Simulation summary

r2SCAN+rVV10 predicts that a CuInP2S6-type monolayer of CuInP2S6 (at -4% biaxial strain, relaxed from a polar start, dipole pointing up) (remark: not checked against measurements) has a VB edge position at Γ relative to E_vac on the upper side of -5.684 eV and a conduction band edge at Γ with respect to the vacuum level above the slab of -3.404 eV.

one-shot HSE06 on r2SCAN+rVV10 orbitals and geometries gives a freestanding (001)-oriented rutile GeO2 (P42/mnm) film 6 cation layers thick (clean surface) (remark: not checked against measurements) an E_surf (mean of both faces) of 2.10 J/m² and an energy difference ΔE relative to the bulk tetragonal rutile (P42/mnm) phase of 848.7 meV per cation.

r2SCAN+rVV10 predicts that (001)-oriented polar orthorhombic Hf0.5Zr0.5O2 (space group Pca2_1) between short-circuited (110)-oriented tungsten electrodes (8 cation planes thick, ordered alloy, bcc W strained to fit the film, abrupt single-domain model, polarization counted from cubic fluorite, with 1/2 O removed and 1/2 F added for each outermost cation at its top interface, polarized toward the top interface) (remark: the same calculation in HSE06 missed its lab check) has a conduction-band offset from the electrode Fermi level (P away from the interface) of 1.65 eV, an electron injection barrier at the electrode to which the polarization points of 1.77 eV, a hole barrier Φh at the interface with negative bound polarization charge of 2.97 eV and a φBp at the interface where P points from the film into the electrode of 2.85 eV.

optB86b-vdW on r2SCAN geometries gives vacancy-mediated Co diffusion in V2AlC in P6_3/mmc, No. 194 (substitutional on the Al site, paired with V_Al) (remark: not checked against measurements) a vacancy–solute binding energy, positive for attraction of -0.07 eV.

r2SCAN+rVV10 predicts that (benzene)(1,3-cyclohexadiene)ruthenium adsorbed on amorphous SiO2 with 4.1 OH per nm² (coverage 0.69 per nm², intact) (remark: this method missed its lab check; one small patch, and a learned potential made the glass; the surface is metastable, as it has a lower form) has a ΔE_ads (negative means binding) of -1.07 eV.

LAK on r2SCAN geometries gives a Ga atom (bonded to 5 O; 2.67 Å from the defect) at interstitial H (charge -1; as H on metal; nearest metals Zn at 1.7 Å, Zn at 1.9 Å, Zn at 2.1 Å, Ga at 2.7 Å and Zn at 2.7 Å) in amorphous InGaZnO4 of low density (5.53 g/cm³) (remark: such values missed their lab check; a learned potential made the glass; usually not the lowest form at this charge) a gallium-71 quadrupolar coupling C_Q of -7.8 MHz.

PBEsol on HSE06 geometries gives interstitial Mo in monoclinic HfO2 in P21/c (charge +1, spin 1/2, about C1 symmetry, nucleus: O with 1 Mo at 2.10 Å and 3 Hf at 2.10 to 2.18 Å, 2.1 Å from the atom with the most spin) an a_iso(¹⁷O) of 0.33 MHz, a uniaxial hyperfine constant b of the oxygen-17 nucleus (A∥ = a + 2b) of -3.09 MHz, a CQ(¹⁷O) of -2.17 MHz and a Voronoi spin population of the atom of 0.027 electrons.

scalar-relativistic r2SCAN predicts that an isolated pair of neutral Ru and I atoms (lowest electronic state found, relative to the separate atoms) (remark: not checked against measurements) has a pair potential V(r) at r = 0.8 Å of 651.5 eV, a pair potential V(r) at r = 0.9 Å of 411.5 eV, a pair potential V(r) at r = 1 Å of 266.8 eV, a pair potential V(r) at r = 1.1 Å of 174.6 eV, a pair potential V(r) at r = 1.2 Å of 113.7 eV and a pair potential V(r) at r = 1.3 Å of 73.69 eV.

PBEsol on rescaled r2SCAN geometries predicts that H bound to the Mo vacancy in Mo2C in Pbcn, No. 60 (3 Mo and 1 C around the hydrogen atom) (remark: not checked against measurements) has a vacancy trapping energy of interstitial hydrogen neglecting zero-point energy (positive when trapping is favorable) of 0.29 eV and a vacancy trap binding energy for the hydrogen interstitial (attraction positive, r2SCAN ZPVE included) of 0.24 eV.

GGA-PBEsol gives polar orthorhombic (Pca21) Hf0.5Zr0.5O2 with Mg on 3.12% of the cation sites and compensating vacancies on 1.56% of the O sites (ε_biax = +2%, (111) film, one Zr16Hf15MgO63 SQS, monodomain, axes: 1 long, 3 along P (P = 0 in fluorite)) (remark: not checked against measurements) an e33 of -1.17 C/m2, an e31 of -2.04 C/m2, an e32 of -1.67 C/m2, an e15 of -0.33 C/m2 and an e24 of 0.77 C/m2.

PBE0-D3(BJ) gives gaseous AlMe2(NHEt) a dipole moment of 0.44 D, a HOMO eigenvalue of -6.57 eV, a computed energy difference between the LUMO and the HOMO of 6.18 eV, a ZPE correction to the electronic energy of 403.8 kJ/mol, a molar entropy under standard conditions of pressure, 298 K of 418 J/(mol K) and a harmonic wavenumber of the most intense infrared absorption of 774 cm-1.

HSE06 hybrid DFT predicts that S-site Co in free-standing 2H-WS2 single layer has a stable charge state at midgap Fermi level of 0.00 e, a most positive thermodynamically stable charge of 1 e and a lowest stable charge state of -1 e.

LAK + Landauer transport gives Sn at the Σ5 (310)[001] symmetric tilt grain boundary in bcc Mo (substituted for Mo, areal solute concentration 3.19 atoms/nm²) (remark: the same calculation in r2SCAN missed its lab check on pure metals' clean boundaries; may not be converged) a RA_doped − RA_clean of 0.46 fΩ m², a RA of 1.16 fΩ m², a 1 − T̄ (T̄ = mean electron transmission probability) of 57.9 % and a Landauer–Büttiker conductance per unit area of 0.4979 ×10¹⁵ S/m².

HSE06 hybrid DFT gives F on O's site in amorphous In-Ga-Zn oxide (In:Ga:Zn = 3:1:2) (at an O site originally bonded to Zn at 1.93 Å, Zn at 1.94 Å, In at 2.05 Å, Fermi level at the conduction band minimum, against ½F2 and ½O2) (remark: a learned potential made the glass; not checked against measurements; one site in one model) a formation energy at charge +1 of -1.05 eV.

r2SCAN+rVV10 gives the reaction H* + Cl* → HCl(g) (recombinative desorption) at neighbouring atoms of two dimers in one row (Ge-H and Sn-Cl) on otherwise clean germanium (001)-(2×1) surface (2.56 nm² surface cell) (remark: the saddle may be that of another motion) a ZPE correction to Ea of -0.02 eV.

rev-vdW-DF2 predicts that Mo/N-terminated β-Mo2N(001) with adsorbed CH2C(CH2)NH2 (remark: this method missed its lab check; the program warned about an electronic state) has a formation energy referenced to gas-phase CH4, NH3 and H2 of 1.10 eV.

rev-vdW-DF2 gives the surface reaction H2O(ads) + O(ads) → 2 OH(ads) on Rh(211) (remark: not checked against measurements) a reaction energy relative to isolated adsorbed species, without coadsorbate interactions of -0.60 eV.

DD-RSH-CAM predicts that the point defect F_O in rutile TiO2 (remark: a further charge may be stable; this method missed its lab check) has a highest stable defect charge state of 1 e and a minimum stable charge state of 0.00 e.

r2SCAN + T-matrix and Boltzmann transport gives the point defect Ta_Ga in GaN (+2 charge state, 1 × 10²⁰ defects per cm³, excluding scattering by free carriers, isotropic average) (remark: this method missed its lab check on dopants that give free carriers) a κL (300 K, defect mass perturbation only) of 116 W m⁻¹ K⁻¹.

r2SCAN+rVV10 predicts that 25 cat.% Zr-doped HfO2 in the antipolar o-phase (Pbca) with the dopant atoms progressively filling adjoining cation layers perpendicular to the b direction of the ferroelectric cell (Hf24Zr8O64 cell at its equilibrium lattice parameters) has a CN_eff(Zr) of 6.8, an average length of bonds to Zr of 2.147 Å, a CN_eff(Hf) of 6.9, an average length of bonds to Hf of 2.135 Å, a CN_eff(O) of 3.5 and an average length of bonds to O of 2.136 Å.

HSE06 hybrid DFT predicts that orthorhombic Mo2NiB2 (r2SCAN-optimized geometry with lattice parameters a < b < c) has an average Fermi velocity of 4.95 ×10⁵ m/s.

r2SCAN meta-GGA predicts that W_Ir at the (110) APB in IrAl in Pm-3m, No. 221 (fault vector 1/2[1-11], slid laterally off the ideal configuration) (remark: not checked against measurements; the reference site may not be converged; the guest's magnetic state differs between sites; this method probably overstates the magnetism) has a segregation energy at the site closest to the fault plane (negative = bound) of 0.091 eV.

r2SCAN+rVV10 predicts that the etch step *NbO + *F → NbOF(g) (the Nb is an adatom, and takes F from the terrace) on Nb(110) with 3.3 F/nm² on the terrace (1.23 nm² surface cell) has a niobium-fluorine distance in the transition-state geometry, for the bond that forms of 2.58 Å, a Nb-F interatomic distance at the saddle point, shorter of two bonds the reaction breaks of 2.31 Å, a Nb-F distance at the transition state, a bond that the reaction breaks, longer of two of 2.68 Å and a minimum possible magnitude of the TS imaginary frequency of 169 cm-1.

HSE06 hybrid DFT predicts that Mn on Mg's site in MgO in Fm-3m (in its lowest form at each charge) (remark: not checked against measurements) has a defect relaxation volume for q = 0 of 3.7 Å³.